DFT results

| Compound | Space group | Case | Method | Remark | Result |
|---|---|---|---|---|---|
| Cr1 Mn1 Pd6 | #123 | - | TPSS | doubtful: it includes the strain energy of another functional's geometry | ΔHf -0.14 eV per atom |
| C2 Ga1 W3 | #194 | - | mTASK | - | density of states N(E) averaged over approximately EF ± 0.4 eV 0.547 states/eV per atom |
| Ba1 Cl1 Cs2 I3 | #71 | - | r²SCAN | doubtful | electron effective mass m* 0.39 m_0 |
| Co7 Pd2 | #189 | - | r²SCAN | - | ΔHf 0.11 eV per atom |
| Cs4 Cu1 K1 O2 Se1 | #123 | - | SevenNet-l3i5 (machine-learned potential) | - | arithmetic mean of the Voigt and Reuss shear moduli 7.56 GPa; E_VRH 20.13 GPa; C11 33.18 GPa; C12 10.53 GPa; C13 12.04 GPa; C33 44.47 GPa |
| Se3 Te1 V2 | #160 | - | DFT-LDA | - | magnetic moment 0.28 μ_B/atom |
| elemental nitrogen | #2 | +1.5% [010] uniaxial strain | GAM | - | electron effective mass m* 1.35 m_0 |
| TaNb6Au | Amm2 | - | GGA-PBEsol | - | density of states N(E) averaged over approximately EF ± 0.2 eV 0.821 states/eV per atom |
| Ag1 Co2 | #139 | - | r2SCAN+SOC | - | density of states N(E) averaged over approximately EF ± 0.2 eV 0.669 states/eV per atom; maximum atom-resolved spin moment 1.851 μB; highest atom-resolved orbital moment mL in absolute value 0.082 μB |
| O3 Pb1 Ru1 | #11 | - | MACE-MPA-0 (machine-learned potential) | doubtful: it relaxed to a cell whose proportions differ from the given one's by over 8% | arithmetic mean of the Voigt and Reuss shear moduli 21.16 GPa; E_VRH 58.07 GPa; polycrystalline Poisson's ratio ν (Hill average) 0.372; isotropic aggregate VP 3.488 km s⁻¹; S-wave velocity of the polycrystalline material 1.574 km s⁻¹; elastic-constant Debye temperature TD 220.0 K |
| Co1 Ni5 Ti1 | #107 | - | GGA-PBEsol | - | ΔHf -0.07 eV per atom |
| Ag2 Ca1 Si2 | #139 | under biaxial strain of -1.2% in the (100) plane | SevenNet-0 (machine-learned potential) | - | strain-induced change in total energy 2.000 meV atom⁻¹; mean in-plane stress (negative in compression) -1.419 GPa |
| Br1 P1 Po1 | #156 | - | r2SCAN+D3(BJ) | - | elastic-constant Debye temperature TD 201.3 K |
| Al1 Ni4 W1 | #216 | - | PBEsol+DMFT | - | max. long-lived d moment (PM state) 0.102 μB; largest instantaneous d-electron local moment 1.036 μB; mass enhancement factor 1.362 |
| Mo1 Nb1 Se1 Te3 | #187 | -1.5% [11̄00] uniaxial strain | rev-vdW-DF2 | - | V/N 24.4 A^3/atom |
| B2 Ca1 O6 Y1 | #148 | - | rSCAN | doubtful: it includes the strain energy of another functional's geometry | ΔHf -2.99 eV per atom |